Compound & Theory & Remark & Distance to the closest H atom at the energetically most favorable site [Å] & Height h at the preferred adsorption site, above the top atom of the clean surface [Å] & q$_{Bader}$ at the most stable adsorption site [e] & Absolute Hirshfeld spin moment of the adatom at its most stable site [μB] \\
\hline
isolated Ga adatom on H-terminated 4H-SiC(0001) (one H per topmost Si) & r²SCAN+rVV10 & may depend on the cell and k-mesh & 2.31 & 1.76 & 0.18 & 0.64 \\